Formula; Space group; Theory; Volume magnetization μ0M [T]
Mn3CoMgO8; C2/m; r2SCAN+U; 0.66